First-principles data

fcc Cu (110)/cubic Ca3SnO (110) junction
functional: r2SCAN+rVV10
d_min (film–substrate): 2.48 Å
interface dipole barrier: 2.25 eV